DFT results

Crystal	Symmetry	Case	Theory	Remark	Result
ordered PbZr0.5Ti0.5O3	R3m, No. 160	point defect Au(Ti)	r2SCAN with HSE06 band edges	spin-orbit coupling matters here, and is left out; less sure for a partly filled d or f shell; a charge may not be stable; the host's gap is unsure	(+/0) level relative to the valence band maximum 1.47 eV; (+/0) level's depth below the conduction band minimum 2.41 eV; (0/-) level relative to the valence band maximum 1.47 eV; (0/-) level's depth below the conduction band minimum 2.41 eV
monoclinic HfO2	P21/c	C on O's site next to Si on Hf's site, on the O site with 3 Hf neighbours at a mean 2.08 Å, net spin 1 μB at charge +3 and 0 μB at charge +2	r²SCAN	it has rearranged away from the named sites; this method missed its lab check	(3+/2+) level relative to the valence band maximum 1.90 eV; (3+/2+) level's depth below the conduction band minimum 2.68 eV
rhombohedral AlLaO3	-	Va(O)–Si(Al) center, lowest-energy configuration for each charge state	HSE06	the pair may not be bound; not checked against measurements	(2+/+) level relative to the valence band maximum 3.70 eV
wurtzite GaN	P63mc, No. 186	Va(Ga)–Zn(Ga) center, net spin moment: 3 μB for charge -1, 2 μB for charge -2	DD-r2SCAN	the spin is unsure; the pair isn't bound at some charges	(-/2-) level relative to the valence band maximum 1.95 eV; (-/2-) level's depth below the conduction band minimum 1.74 eV